[PW91] Ca1 Cl6 Mg2, free-standing 2D crystal (remark: doubtful: it includes the strain energy of another functional's geometry): E_f = -2.11 eV/atom
[DFT (LDA)] K2 Te1 [P6₃/mmc, hexagonal]: density = 3.353 g/cc, average nearest-neighbor distance ⟨dNN⟩ = 3.403 angstrom, unit-cell parameter a = 5.666 angstrom, c-axis lattice parameter = 7.331 angstrom, mean Te-site bond distance (CN = 3) = 3.271 angstrom; vs experiment: K2 Te1 (fluorite, Fm-3m): density 2.52 g/cm³ (pycnometric)